Simulation summary

At the r²SCAN+rVV10 level, a freestanding (111)-oriented Hf₀.₅Zr₀.₅O₂ thin film 2 cation layers thick, cut from the ferroelectric orthorhombic Pca2_1 phase (polar along c, alternating Hf/Zr cation planes, lateral lattice relaxed (areas as cut), bare surfaces named after the polarization direction as cut) (remark: this method missed its lab check; the film left that phase as it relaxed, and what it became depends on the search) shows an interlayer relaxation between cation layers 1 and 2 relative to the bulk (numbered from the positive polar surface) of 8.1 %.
According to r²SCAN+rVV10, a free-standing (112) film of 6 cation layers cut from anatase (I41/amd) TiO2 (with 1 HCl taken up on each face per 29 Å² cell) (remark: not checked against measurements) has a cation interlayer relaxation Δd_1,2 vs. bulk (counted from the surface inward, top and bottom averaged) of -1.5 %, a cation interlayer relaxation Δd_2,3 vs. bulk (counted from the surface inward, top and bottom averaged) of 0.3 % and a cation interlayer relaxation Δd_3,4 vs. bulk (counted from the surface inward, top and bottom averaged) of -0.4 %.